V_O in a-InGaZnO4 (cooling rate 3 K/ps), realization no. 4 of the 168-atom cell, electron chemical potential at the CBM, atomic reference ½O2; DFT-HSE06 (remark: a learned potential made the glass; not checked against measurements); ΔEf(min) + ΔEm(long-range) for charge state +2: 3.90 eV